DFT results

Crystal, Symmetry, System, Method, Cohesive energy per atom [eV atom⁻¹], experimental value
sigma-AlTa2, -, -, r²SCAN, 6.77, -
Pb4V2O4(Se2O5)(SeO3)4, Fdd2, -, r2SCAN+rVV10, 4.38, -
α-SnS, "Pnma, No. 62", -, r²SCAN, 3.57, "cohesive energy = 682 kJ/mol, or 3.53 eV per atom (heats of formation)"
D022 Pd3Ta, -, -, r2SCAN+rVV10, 5.91, -
K2O2, "Cmce, No. 64", -, r²SCAN, 3.03, -
elpasolite BiNaCs2Cl6, -, -, r2SCAN+rVV10, 3.25, -
fluorite-type HgF2, -, -, r²SCAN, 2.33, cohesive energy = 2.25 eV per atom (heats of formation)
Heusler SnMnNi2, "Fm-3m, No. 225", -, r²SCAN, 4.16, -
B2 ScPt, Pm-3m, on the r2SCAN structure, RPA, 6.02, -
skutterudite RhAs3, -, -, r²SCAN, 3.99, -
CaIrO3, Cmcm, -, r²SCAN, 5.43, -
orthorhombic SiS2, -, -, r²SCAN, 4.27, cohesive energy = 4.21 eV per atom (heats of formation)
MnCo2Ge, "Fm-3m, No. 225", -, r2SCAN+rVV10, 4.67, -
L12 Rh3Zr, -, -, r2SCAN+rVV10, 6.60, -
tetragonal KO2, "I4/mmm, No. 139", -, r²SCAN, 3.09, -
KY(TeO3)2, Pnma, -, r2SCAN+rVV10, 4.82, -
layered perovskite RuSr2O4, -, -, r2SCAN+rVV10, 5.55, -
Ru3Sn7, Im-3m, -, r2SCAN+rVV10, 4.64, -
BiPS4, "Ibca, No. 73", -, r²SCAN, 3.27, -
RbBO2, "R-3c, No. 167", at the r2SCAN geometry, diffusion Monte Carlo, 5.61, -
K2NiF4-type ZrBa2S4, -, -, r²SCAN, 5.31, -
NaBO2, "R-3c, No. 167", at the r2SCAN geometry, RPA, 5.37, -
YbP, "Fm-3m, No. 225", -, r²SCAN, 4.15, -
Cs2HgSn3Se8, P212121, -, r2SCAN+rVV10, 3.17, -
β-Ge3N4, -, at the r2SCAN geometry, RPA, 4.52, -
Ru3Ba4O10, "Cmce, No. 64", -, r²SCAN, 5.41, -
spinel V2MnO4, -, -, r²SCAN, 5.90, -
rock-salt NaBr, -, -, r²SCAN, 3.02, cohesive energy = 3.05 eV per atom (from formation heats)
Pt3Ta, "P2_1/m, No. 11", -, r²SCAN, 7.02, -
Gd2CuO4, I4/mmm, -, r2SCAN+rVV10, 6.38, -
Li2Pd3B, P4332, -, r²SCAN, 4.06, -
orthorhombic Ag2SO4, Fddd, -, r2SCAN+rVV10, 3.99, -